crystal, symmetry, case, functional, remark, result
solid-to-gas transition of Ga2Br6, -, "molecular crystal, space group P21/c, 2 formula units per primitive cell", r2SCAN+rVV10//rev-vdW-DF2, the same calculation in rev-vdW-DF2 missed its lab check on differences between like compounds, static sublimation energy (no vibrations) 98.7 kJ/mol; sublimation enthalpy at 298 K 93.7 kJ/mol
clean AlN(10-10), -, "reaction GaCl3(g) → GaCl2* + Cl* (dissociative adsorption; GaCl2 goes to the N atom and Cl to the Al atom) at two bonded surface atoms (bare Al and bare N), 1.23 nm² cell", ωB97M-V//r2SCAN+rVV10, not checked against measurements, adsorption energy before reaction (negative if bound) -4.01 eV; reaction energy (from the separated reactants to the product) -4.17 eV
sinoite (Si2N2O), -, "N-on-O antisite, charge 0, spin 1/2, about Cs symmetry, nucleus: N with 3 Si at 1.72 Å, 2.65 Å from the atom with the most spin, mean of 2 alike", HSE06, -, net p spin on the atom (in its PAW sphere) 0.037 electrons
elementary step NH2* + O* → NH* + OH* on Al/Rh-terminated RhAl(110), -, -, rev-vdW-DF2, this method missed its lab check, activation barrier from the separately adsorbed reactants 1.14 eV
"TiO2/SiO2 superlattice (rutile phase, (001) stacking)", -, "1 and 1 cation planes in turn, stress-free, space group Cmmm", r2SCAN+rVV10, not checked against measurements, mean bond length of Ti 1.933 Å; shortest bond of Ti 1.911 Å; effective coordination number of Ti 5.9; largest displacement of Ti from its ideal site 0.00 Å; mean bond length of Si 1.802 Å; shortest bond of Si 1.795 Å
am-InGaZnO4, -, "O atom (bonded to 4 Zn; 3.64 Å from the defect) at interstitial H (charge -1; as H on metal; nearest metals Zn at 1.8 Å, In at 1.8 Å, In at 2.6 Å, In at 3.2 Å and Ga at 3.3 Å)", r2SCAN, "not checked against measurements; a learned potential made the glass; usually not the lowest form at this charge; includes a lasting rearrangement of the glass; without the cell's charged background, about 0.2 eV higher per unit of positive charge; with the core hole its sign may differ", initial-state O 1s binding-energy shift (relative to its element's mean in the defect-free film) -0.06 eV; initial-state O 1s binding-energy shift (relative to the same atom without the defect) -0.05 eV
neutral Kr atom interacting with a neutral Tc atom in vacuum, -, "lowest electronic state found, relative to the separate atoms", scalar-relativistic MP2, not checked against measurements, interaction energy (0.45 Å apart) 3260.6 eV; interaction energy (0.5 Å apart) 2323.0 eV; interaction energy (0.6 Å apart) 1262.9 eV; interaction energy (0.7 Å apart) 751.5 eV; interaction energy (0.8 Å apart) 471.1 eV; interaction energy (0.9 Å apart) 300.7 eV
clean Mo(110), -, "reaction C4H10N* → C4H9* + HN* at a full inhibitor layer of butylamine (bound by BuNH2 → C4H10N* + ½ H2; 5.9 per nm²), 1.54 nm² cell", r2SCAN+rVV10, this method missed its lab check on layers' densities and losses; the products may lie far above their lowest places, reaction energy (to the adsorbed products) -0.26 eV
elementary step CHOH* → CH* + OH* over the Si termination of C49-TiSi2(021) indexed with a < c < b, -, -, optB88-vdW//rev-vdW-DF2, the same calculation in rev-vdW-DF2 missed its lab check, activation barrier from the adsorbed reactant 0.68 eV
V_O near the SiO2/GaN(1-100) interface, -, "3.5 Å into the amorphous SiO2 from interface 2, at a site bonded to 2 Si", HISS, one site in one model; the same calculation in HSE06 missed its lab check, transition level above valence band of GaN (+2/0) 2.57 eV
"a-SiO2 (1 OH per 6 Si, Si36O75H6 supercell)", -, "one H2O molecule, at one cell's bottleneck, centred 2.34 Å from the nearest atom of the undisturbed glass, closest contact H to O 2.34 Å, at the transition state", r2SCAN+rVV10, the glass is a bond-switching model; a lower path may be missing, Bader charge of the molecule 0.00 e; longest bond length in the molecule 0.966 Å; largest displacement of an atom of the glass 0.93 Å; strain energy of the glass 0.14 eV
OH-terminated α-cristobalite SiO2(101) bearing 4.9 single Si–OH groups per square nanometer, -, "C atom (in C9H23HfN2O; bonded to 3 H and N; 3.9 Å above the adsorbate-free surface's top heavy atom) of the adsorbed product of the step O-Hf(NEtMe)3* + iPrOH → O-Hf(NEtMe)2(OiPr)* + HNEtMe (earlier: Hf(NEtMe)4 binds at O-H and loses NEtMe as HNEtMe), coverage 0.61 per nm²", r2SCAN ΔSCF on r2SCAN+rVV10 geometries, not checked against measurements; the product may have lower forms, core-level C 1s binding-energy shift (relative to C bonded to 3 H and N in gaseous Hf(NEtMe)4) -0.13 eV; initial-state part of the C 1s shift (relative to C bonded to 3 H and N in gaseous Hf(NEtMe)4) 0.25 eV; final-state (screening) part of the C 1s shift (relative to C bonded to 3 H and N in gaseous Hf(NEtMe)4) -0.38 eV
Pt, #225, "suspended 1.72 nm diameter [110]-oriented nanowire, 43 atoms per repeat", RPBE on rescaled PBEsol geometries, not checked against measurements, excess energy over the bulk crystal (0 K) 0.326 eV/atom; excess energy per nominal surface area (0 K) 1.44 J/m²
wurtzite GaN, -, "interstitial Ti atom, charge +1, spin 3/2, about C3v symmetry, nucleus: Ga with 4 N at 1.92 to 2.04 Å and 1 Ti at 2.56 Å, 2.56 Å from the atom with the most spin, mean of 3 alike", HSE06, the ground state is unsure, quadrupole coupling eQVzz/h of ⁶⁹Ga 22.8 MHz; field-gradient asymmetry η 0.65; net spin on the atom (in its Voronoi cell) 0.058 electrons; net s spin on the atom (in its PAW sphere) -0.003 electrons; net p spin on the atom (in its PAW sphere) 0.009 electrons; net d spin on the atom (in its PAW sphere) 0.017 electrons
H–O bond scission in OH* to give H* and O* on Al-terminated γ-TiAl(110), -, -, optB88-vdW//rev-vdW-DF2, the same calculation in rev-vdW-DF2 missed its lab check, activation barrier from the adsorbed reactant 0.53 eV
gas-phase dissociation W(O)Me⁻ → WO + CH3⁻, -, -, ωB97M-V//ωB97X-D3(BJ), not checked against measurements; a ground state's spin is unsure, dissociation energy at 0 K 4.01 eV